- NdN (Fm-3m): MS2 (remark: 4f levels left out) theoretical bandgap 0.00 eV
- cubic CaTiO3 (Pm-3m, no. 221): HSE06+D3 theoretical direct band gap 3.97 eV [experimental value: CaTiO3 (orthorhombic perovskite, Pnma): smallest direct gap = 3.5 eV (Gamma-Gamma, approximate)]